Computed values

According to PBEsol on r²SCAN+rVV10 geometries, Si-for-Hf substitution at the (100)-plane 180° ferroelectric domain wall in o-phase (Pca2_1) HfO$_2$ (reversed tetragonal distortion with in-register polar layers, q = 0, site (0, 0, 0) of the nonpolar parent cell, 51 Å² of wall per defect, wall motion via oxygen crossing the cation plane) (remark: not checked against measurements) has a pristine-wall migration barrier for the same area of wall of 0.103 eV. At the LDA on r²SCAN+rVV10 geometries level, La on the Al site at the 180° domain boundary on the (10$\bar{1}$0) plane in wurtzite AlN (inversion domain boundary of zigzag IDB* type, charge state 0, wall area per defect 185 Å², wall advancing as a flat plane) (remark: not checked against measurements) shows a pristine-wall migration barrier for the same area of wall of 5.791 eV. At the LDA on r²SCAN+rVV10 geometries level, La on the Zr sublattice paired with a missing O atom at the 180° ferroelectric domain wall on (100) in polar orthorhombic (Pca2₁) ZrO$_2$ (tetragonal mode flipped across the wall, polar layers aligned, charge state +1, fractional positions (0, 0, 0) and (-0.25, -0.25, 0.25) in the non-polar parent cell, O site of coordination 3, 1 defect per 51 Å² of wall, O passing through the cation plane as the wall moves) (remark: not checked against measurements) shows a pristine-wall migration barrier for the same area of wall of 0.103 eV. At the PBEsol on r²SCAN+rVV10 geometries level, a dopant–vacancy pair (Fe on Ti, vacancy on O) at the 180° domain wall parallel to (110) in tetragonal PbTiO$_3$ (in-plane a, b clamped to SrTiO$_3$, q = +1, defect at fractional (0.5, 0.5, 0.5) and (0.5, 0.5, 0) of the paraelectric parent cell, one defect per 91 Å² of domain wall) (remark: not checked against measurements) shows a pristine-wall migration barrier for the same area of wall of 0.330 eV.